Calculated properties

* Mg$_{3}$Ti$_{2}$VN$_{6}$ in C2/m, No. 12: r2SCAN formation energy -1.42 eV/atom
* LaHfVO$_{5}$ in Pca2$_{1}$, No. 29, without spin polarization: r2SCAN formation energy -3.37 eV/atom
* Mg$_{3}$B$_{2}$N$_{4}$ in R$\bar{3}$m, No. 166: r2SCAN formation energy -0.98 eV/atom
* BiPtS$_{3}$ in P$\bar{1}$, No. 2: r2SCAN+rVV10 formation energy -0.37 eV/atom